According to WC+SOC, titanium sulfide (Ti$_2$S) (P6$_3$/mmc, #194) has a calculated band gap of 0.00 eV. In the lab, Ti2S (Pnnm) shows a band gap of 0 eV (metallic, no gap). At the WC+SOC level, ordered LaCuAl0.5In0.5Ga2 (Pmm2) ((100) biaxial strain, ε_∥ = +1.5%, ε_⊥ = 0) shows a calculated band gap of 0.00 eV. According to PBE0, B$_5$AlN$_4$P$_2$ (R3, #146) (+0.5% biaxial strain in the (0001) plane) has a calculated band gap of 4.06 eV. According to HSE06, rock-salt YN (Fm-3m) (-1.6% biaxial strain in the (110) plane) has a calculated band gap of 0.98 eV. When unstrained YN (Fm-3m) is measured, the band gap is 1.5 eV. At the HSE06 level, chromium niobium zirconium nitride (Cr$_3$NbZr$_2$N$_6$) (P3m1, #156) (on the lattice of Cr3NbTi2N6) shows a calculated band gap of 0.00 eV. At the SCAN+rVV10 level, Cu$_3$TaS$_3$Te (R3m, #160) (+1% uniaxial strain along [1-100]) shows a calculated band gap of 1.76 eV. According to r2SCAN0, cadmium oxide (CdO) (P6$_3$mc, #186) has a calculated band gap of 1.87 eV. In the lab, CdO (Fm-3m) shows an optical gap of 2.1 eV (mostly optical values, may exceed electronic gap). At the PBEsol level, intermetallic MnRhPdGa (F-43m, #216) shows a calculated band gap of 0.00 eV.